HSE06 (relaxed in HSE06) + transition-state theory with r2SCAN prefactors predicts that an O vacancy in amorphous InGaZnO4 of low density (5.24 g/cm³) (remark: a learned potential made the glass; not checked against measurements) has a SD over samples of the activation energy for defect diffusion (charge +2, 100–400 °C) of 0.25 eV. HSE06 + transition-state theory with r2SCAN prefactors predicts that H interstitial in 3:1:1 (In:Ga:Zn) amorphous In-Ga-Zn oxide (remark: a learned potential made the glass; the activation energy is too high, to judge by measurements) has a SD over samples of the activation energy for defect diffusion (charge +1, 100–400 °C) of 0.13 eV. r2SCAN + transition-state theory gives oxygen vacancy in amorphous In–Ga–Zn–O (In:Ga:Zn = 1:3:6) (remark: a learned potential made the glass; not checked against measurements) a SD over samples of the activation energy for defect diffusion (charge +2, 100–400 °C) of 0.29 eV.